DFT results

| Compound | Symmetry | System | Functional | Result |
|---|---|---|---|---|
| CaRuCuSi2 | I-4m2, #119 | -1.5% biaxial strain in the (001) plane | PET-OMat-S (machine-learned potential) | strain energy 3.736 meV atom⁻¹; average in-plane stress (tensile positive) -2.506 GPa |
| Ca3SiO | Imma | -4.5% biaxial strain in the (010) plane, other dimensions held | DFT-PBEsol | strain energy 48.73 meV atom⁻¹; average in-plane stress (tensile positive) -9.656 GPa |
| Ti4Mo3 | Cm, #8 | -2% biaxial strain in the (010) plane | PET-MAD-S 1.6 (machine-learned potential) | strain energy 7.919 meV atom⁻¹; average in-plane stress (tensile positive) -3.904 GPa |
| Bi6S2Te7 | C2/m, #12 | -4.5% biaxial strain in the (100) plane | rev-vdW-DF2 | strain energy 18.97 meV atom⁻¹; average in-plane stress (tensile positive) -0.906 GPa |
| C2N2Te3 | Pnma, #62 | +3.6% biaxial strain in the (100) plane | rVV10 | strain energy 4.513 meV atom⁻¹; average in-plane stress (tensile positive) 0.717 GPa |
| In7P2As3Sb2 | R3m, #160 | +1% uniaxial strain along [0001] | PET-OMat-S (machine-learned potential) | strain energy 0.699 meV atom⁻¹; uniaxial normal stress (compression negative) 0.746 GPa |
| ordered In0.6Ga0.4Sb | I-4m2, #119 | +3% shear strain between [110] and [001] | SevenNet-l3i5 (machine-learned potential) | strain energy 1.595 meV atom⁻¹; shear component of the stress tensor 0.504 GPa |
| CdZnGeSe4 | I-4, #82 | -4.5% biaxial strain in the (001) plane, other dimensions held | DFT-PBEsol | strain energy 40.73 meV atom⁻¹; average in-plane stress (tensile positive) -6.380 GPa |
| CsY2TlTe4 | P-6m2 | +2.4% biaxial strain in the (0001) plane, other dimensions held | PET-OMat-S (machine-learned potential) | strain energy 8.172 meV atom⁻¹; average in-plane stress (tensile positive) 1.384 GPa |
| CaSnO3 | R-3, #148 | -1.5% biaxial strain in the (0001) plane | CHGNet 0.3.0 (machine-learned potential) | strain energy 3.795 meV atom⁻¹; average in-plane stress (tensile positive) -3.083 GPa |
| Ga4In3P5As2 | R3m | +1.5% biaxial strain in the (0001) plane | DFT-r2SCAN | strain energy 5.178 meV atom⁻¹; average in-plane stress (tensile positive) 2.321 GPa |
| fergusonite YNbO4 | - | -2.25% biaxial strain in the (010) plane, other dimensions held | DFT-PBEsol | strain energy 17.30 meV atom⁻¹; average in-plane stress (tensile positive) -10.50 GPa |